| formula | space group | system | theory | remark | result |
|---|---|---|---|---|---|
| Ga3Co4V | I4/mmm | - | GGA-PBEsol | - | volume per atom 11.5 Å³/atom |
| (11-20)-oriented InCuAgAu surface | P3m1 | 6.0 Å film | GGA-PBEsol | doubtful | DOS near EF (about ±0.2 eV) 0.370 states/eV per atom |
| digallium pentatelluride (Ga2Te5) | Cmc2_1 | - | rVV10 | - | Hill shear modulus 11.89 GPa; Young's modulus (Voigt–Reuss–Hill average) 30.22 GPa; Poisson's ratio (Hill) 0.271 |
| Zn3HgCd2Se6 | P3m1 | - | EV93 | - | theoretical largest spacing between adjacent energy levels near the Fermi level 0.791 eV; theoretical HOMO-LUMO energy gap ΔEHL 0.791 eV |
| Y4Zn3In | R-3m | Al substituting for In, 1 in 4 | r²SCAN | - | cell parameter a 5.100 Å; lattice parameter c 25.02 Å; average of the 14 shortest interatomic distances from the doping site 3.325 Å; per-atom volume change ΔV/V0 -0.859 % |
| Pt3Sr | R-3m | - | HSE03 | - | DOS near EF (about ±0.4 eV) 0.477 states/eV per atom |
| (10-10)-oriented InNi2Y surface | P6_3/mmc | 11.3 Å film | HSE12s | - | theoretical bandgap 0.00 eV |
| Zn4Sc2YMg | R-3m | - | GGA-PBEsol | - | compression modulus 72 GPa |
| Zn2LaSrSi2 | P-3m1 | - | HSE | - | DOS near EF (about ±0.2 eV) 0.328 states/eV per atom |
| Pd3K2Se4 | Fmmm | - | HSE | - | theoretical min. direct gap 1.717 eV; hole effective mass (harmonic mean over directions) 1.043 m_0 |
| (0 0 1)-oriented FeSbSe surface | P2_1/c | 11.3 Å film | r²SCAN | doubtful | max. atomic spin moment ms 2.831 μ_B |
| AgY2NaSe4 | P2/m | Co_Ag center, 1 in 4 | r²SCAN | - | substitution energy E_sub 0.66 eV |
| (11-20)-oriented SnAgNb4C2 surface | P-6m2 | 4.8 Å film | HSE | - | theoretical bandgap 0.00 eV |
| Al2MoNb3C2 | P3m1 | vanadium atom occupying a Nb lattice site (site 1 of 3), 1 in 12 | N12 | - | DOS near EF (about ±0.4 eV) 0.420 states/eV per atom |
| TaCo2Ni | - | (0001) film, about 12 Å thick (on the ordered crystal's own axes), with Cu for the outermost Co | HSE | - | work function 4.67 eV |
| (0 1 0)-oriented AlZn5Y6 surface | Cmmm | 22.5 Å film | r²SCAN | - | mean nearest-neighbor separation 3.059 Å; film thickness (nucleus to nucleus) 20.19 Å; shortest interatomic distance 3.016 Å |
| silver thioarsenate (Ag3AsS4) | Pmn2_1 | Se_S center (site 1 of 3), 1 in 16 | HSE | - | theoretical largest spacing between adjacent energy levels near the Fermi level 1.524 eV; theoretical HOMO-LUMO energy gap ΔEHL 1.524 eV |
| cadmium metaniobate (CdNb2O6) | Amm2 | - | HSE | - | theoretical bandgap 4.66 eV |
| Bi2MgTe4 | - | Zr_Bi center in a sheet, 1 in 8 | r²SCAN | doubtful | work function 4.20 eV |
| (1 0 1)-oriented SnGaMg4 surface | P4/mmm | 15.2 Å film | r²SCAN | - | work function 3.67 eV |
| W3MoGe4Si4 | P4mm | neutral Ge vacancy (next to 1 Mo, 5 Si and 4 W), 48-atom cell | r2SCAN+SOC | - | DOS near EF (about ±0.4 eV) 0.253 states/eV per atom |
| Ni2PdCo3 | P-6m2 | - | r²SCAN | - | DOS near EF (about ±0.4 eV) 0.967 states/eV per atom; spin polarization P close to the Fermi level -70.00 %; max. atomic spin moment ms 2.054 μ_B |
| CsInBiH | P3m1 | (11-20) surface, 4.8 Å film | AM05 | - | electron affinity 2.22 eV |
| Zr2Pd3CoSi4 | C222 | - | PET-OMat-S (machine-learned potential) | - | Hill shear modulus 61.79 GPa; Young's modulus (Voigt–Reuss–Hill average) 164.2 GPa; highest phonon frequency at q = 0 for the cell used in the calculation 501.2 cm⁻¹; alloy formation enthalpy from the I4/mmm parent compounds Co2ZrSi2 and Pd2ZrSi2 27.11 meV atom⁻¹; Poisson's ratio (Hill) 0.329; longitudinal sound speed in the polycrystalline material 5.776 km/s |
| SnPbK2As2 | P3m1 | - | r2SCAN+rVV10+SOC | doubtful: it includes the strain energy of another functional's geometry | E_f -0.46 eV per atom |
| palladium(II) fluoride (PdF2) | Pa-3 | Al_Pd center, 1 in 8 | rMS-RPBEl | - | DOS near EF (about ±0.4 eV) 0.725 states/eV per atom |
| barium chromate (BaCrO4) | I4_1/amd | (1 1 0) surface plane, 8.3 Å film | HSE | - | IP 7.85 eV |
| SnPt3S8 | P2/m | - | r2SCAN+D3(BJ) | - | electron effective mass m* 0.49 m_0 |
| Au9MnMg2 | P4/mmm | neutral V_Au center (site 2 of 4), 24-atom cell, from the pure elements | r2SCAN+rVV10 | doubtful: it includes the strain energy of another functional's geometry | formation energy E_f 0.81 eV |
| Pt2GeSn | Pmmn | - | r²SCAN | - | cell parameter a 3.984 Å; unit cell dimension b 5.431 Å; lattice parameter c 6.898 Å |
| RhIr2RuLa6 | R3 | - | HSE | - | DOS near EF (about ±0.4 eV) 0.457 states/eV per atom |
| BeK2Rb2As2 | R-3m | - | WC | doubtful | hole effective mass (harmonic mean over directions) 1.491 m_0 |